Computed values

1. CaLa2YRu (P4/mmm): TM DOS within ~0.2 eV of EF 1.085 states/eV per atom
2. WMoPt4 (P4/mmm), +0.8% uniaxial strain along [001]: OFR2 DOS within ~0.2 eV of EF 0.682 states/eV per atom, total energy per atom referenced to zero strain 0.871 meV atom⁻¹, longitudinal stress in uniaxial tension (+) or compression (−) 2.376 GPa
3. Nb3W5 (Cmmm): BLYP DOS within ~0.2 eV of EF 0.474 states/eV per atom
4. MoNi6Al (P4/mmm): r2SCAN DOS within ~0.2 eV of EF 0.756 states/eV per atom
5. L10 AuCu (P4/mmm), -2% uniaxial strain along [100]: r2SCAN DOS within ~0.2 eV of EF 0.247 states/eV per atom, avg. Fermi velocity vF 11.35 10⁵ m/s, longitudinal stress in uniaxial tension (+) or compression (−) -3.236 GPa
6. Sr2Cr2OS2F2 (I4/mmm), at p = 12 GPa: PBEsol DOS within ~0.2 eV of EF 0.440 states/eV per atom, spin polarization near EF 27.15 %, max. atomic spin moment ms 0.979 μB
7. Mg2RuCd (Imm2), on the lattice of Mg2RuIn: SCAN DOS within ~0.2 eV of EF 0.520 states/eV per atom, avg. Fermi velocity vF 4.683 10⁵ m/s
8. Hf3C2 (R-3m): HSE06 DOS within ~0.2 eV of EF 0.402 states/eV per atom